NaYO₂ in R3̄m, No. 166 | HSE06@PBE | computed bandgap: 5.88 eV
CuInAl₄S₈ in R3m, No. 160 | SCAN | computed widest gap in the density of states around E_F: 1.260 eV | computed energy of the lowest unoccupied state relative to the highest occupied state: 1.260 eV
VNbC₂ in P6̄, No. 174 | PET-OMAD-S (machine-learned potential) | mean atomic volume: 11.0 A^3/atom
Ba2AlAs, (010) film, about 8 Å thick (on the ordered crystal's own axes), with In for the outermost Al | PBE | workfunction: 2.93 eV
CdSe, (10-10) film, about 15 Å thick, with S for the outermost Se | RPBE | ionization potential (IP): 5.78 eV
NaHF₂ in R3̄m, No. 166, calcium atom occupying a sodium lattice site (CaNa), 1-in-8 replacement | PBE | ΔE_sub: 0.50 eV
MgZnBr4 in C2/m, sheet, 3 layers | LDA | ionization potential (IP): 7.39 eV
ordered Zr₀.₅Ti₀.₅O₂ in I4₁/a, No. 88 | LDA (remark: doubtful: the cell and its end members may not have kept one structure) | E_mix (ref. ZrO₂ and TiO₂, both P42/nmc): -48.86 meV/atom
MgH₂O₂, lithium atom occupying a magnesium lattice site (LiMg) in a sheet, 1-in-7 replacement | WC | total magnetic moment per cell: 1 μB | largest local spin magnetic moment μ_spin: 0.066 μB
Li₂AgSb in Cmcm, No. 63, (100) face, thickness t = 4.0 Å | PBE | average nearest-neighbor distance ⟨d_NN⟩: 2.661 Å | film thickness (nucleus to nucleus): 2.603 Å | closest atom–atom distance: 2.603 Å
LaAgZnAs₂ in P3m1, No. 156, (112̄0) face, thickness t = 6.4 Å | HSE06@PBE | electron affinity χ: 3.13 eV
ZnAl6SnN8 in Pm, O substituting for N (site 4 of 6), 1 in 16 | PBE | computed widest gap in the density of states around E_F: 1.036 eV | computed energy of the lowest unoccupied state relative to the highest occupied state: 0.000 eV